Calculated properties

Within rev-vdW-DF2, SiH2CH3(ads) on TiSi2(111) (C54 phase, Si-terminated, precovered with C6H6 at 1.7 × 10¹⁴ cm⁻²) (slab area 1.82 × 10⁻¹⁴ cm² per cell) (remark: this method missed its lab check on clean surfaces; the clean surface's cell may differ in width) is found to have a change in adsorption energy relative to the clean surface (positive = weaker binding) of -0.03 eV.